First-principles data

orthorhombic ThB4O8 [No. 62], (001)-oriented surface by r2SCAN -> specific surface energy 1.0 J m-2
triclinic Mg16Sb8N23F [No. 1], (-131)-oriented surface by r2SCAN (remark: may be polar) -> specific surface energy 1.6 J m-2